PBEsol run on monoclinic Sn10SSeTe8 (space group C2/m, no. 12) finished: mean distance from the Sn site to its 6 nearest neighbours = 3.100 Å
PBEsol run on Sn5Se5S (space group Cm) finished: mean distance from the Sn site to its 6 nearest neighbours = 2.884 Å
r²SCAN+rVV10 run on Sn4AtI7 (space group Cm) finished: mean distance from the Sn site to its 6 nearest neighbours = 3.193 Å
PBEsol run on monoclinic In2SnF6 (space group C2/m, no. 12) finished: mean distance from the Sn site to its 6 nearest neighbours = 1.989 Å